Formula  Case  Functional  Remark  Result
amorphous Ga-Zn-O with Ga:Zn = 1:1  Ga atom (bonded to 4 O; 3.06 Å from the defect) at an O vacancy (charge +2; the missing O was bonded to 2 Ga and 2 Zn; nearest metals Ga at 2.5 Å, Zn at 2.6 Å, Zn at 3.0 Å, Ga at 3.1 Å and Zn at 3.1 Å)  HSE06 on r2SCAN geometries  such values missed their lab check; a learned potential made the glass  ⁷¹Ga NMR quadrupolar coupling parameter C_Q -25.2 MHz
amorphous In-Ga-Zn oxide (In:Ga:Zn = 1:2:1)  Ga atom (bonded to 4 O; 3.44 Å from the defect) at an O vacancy holding one H (charge -1; as H on metal; the missing O was bonded to 1 In, 2 Ga and 1 Zn; nearest metals Ga at 1.6 Å, In at 1.8 Å, Ga at 2.1 Å, Zn at 2.6 Å and Zn at 3.6 Å)  LAK on r2SCAN geometries  such values missed their lab check; a learned potential made the glass; metals trap two of the electrons, and in HSE06 such forms are almost never as stable as charge +1  ⁷¹Ga NMR quadrupolar coupling parameter C_Q -24.3 MHz
amorphous In-Ga-O with In:Ga = 1:5  Ga atom (bonded to 4 O at 1.80 to 1.88 Å) (the higher in coupling of 2 such), defect-free, quenched sample 1  r2SCAN with semicore states  such values missed their lab check; a learned potential made the glass  ⁷¹Ga NMR quadrupolar coupling parameter C_Q -17.5 MHz
low-density amorphous InGaZnO4 (5.24 g/cm³)  Ga atom (neighbours O at 1.89, 1.92 and 2.02 Å; H at 1.53 Å; nearest metal In at 3.04 Å; 1.53 Å from the defect) at interstitial H (charge -1; as H on metal; nearest metals Ga at 1.5 Å, Ga at 2.8 Å, Zn at 3.0 Å, Ga at 3.1 Å and Zn at 3.7 Å)  HSE06 on r2SCAN geometries  such values missed their lab check; a learned potential made the glass; usually not the lowest form at this charge; the sign means little, as η is near 1  ⁷¹Ga NMR quadrupolar coupling parameter C_Q -47.8 MHz; electric field gradient asymmetry parameter 0.91
amorphous phase of In-Ga-Zn-O with 1:3:2 cation stoichiometry  Ga atom (bonded to 4 O; 2.82 Å from the defect) at interstitial H (charge -1; as a hydroxyl; nearest metals Zn at 2.5 Å, In at 2.7 Å, Ga at 2.8 Å, In at 2.8 Å and In at 3.0 Å)  LAK on r2SCAN geometries  such values missed their lab check; a learned potential made the glass; metals trap two of the electrons, and in HSE06 such forms are almost never as stable as charge +1; includes a lasting rearrangement of the glass; the sign means little, as η is near 1  ⁷¹Ga NMR quadrupolar coupling parameter C_Q -13.6 MHz
amorphous phase of In-Ga-Zn-O with 4:2:3 cation stoichiometry  Ga atom (bonded to 4 O at 1.82 to 1.85 Å), defect-free, quenched sample 2  HSE06 on r2SCAN geometries  such values missed their lab check; a learned potential made the glass  ⁷¹Ga NMR quadrupolar coupling parameter C_Q 6.7 MHz
amorphous In-Ga-Zn oxide (In:Ga:Zn = 1:1:2)  Ga atom (bonded to 4 O at 1.84 to 1.89 Å), defect-free, quenched sample 5  HSE06 on r2SCAN geometries  such values missed their lab check; a learned potential made the glass  ⁷¹Ga NMR quadrupolar coupling parameter C_Q -9.2 MHz
amorphous In-Ga-O with In:Ga = 1:2  Ga atom (bonded to 5 O at 1.89 to 2.01 Å), defect-free, quenched sample 2  LAK on r2SCAN geometries  such values missed their lab check; a learned potential made the glass; the sign means little, as η is near 1  ⁷¹Ga NMR quadrupolar coupling parameter C_Q -14.3 MHz